First-principles data

| Compound | Space group | Case | Method | Remark | Result |
|---|---|---|---|---|---|
| Ca2IrPt3 | R-3m | - | optB88-vdW | - | ΔH_f -0.91 eV/atom |
| K2MgGeTe4 | I-42m | on the lattice of K2MgSnTe4 | vdW-DF2 | without LO-TO splitting | highest-frequency Γ mode without LO–TO splitting 228 cm-1 |